1. baddeleyite-type hafnium oxide, La-Lu pair (La_Hf–Lu_Hf), charge -1, spin 1/2, about C1 symmetry, nucleus: Hf with 7 O at 2.03 to 2.30 Å, 3.97 Å from the atom with the most spin: r2SCAN on HSE06 geometries (remark: this charge is never the stable one; the isotropic part lacks core polarization) A_iso(¹⁷⁷Hf) 4.24 MHz, ¹⁷⁷Hf anisotropic hyperfine parameter b (A∥ = a + 2b) 3.12 MHz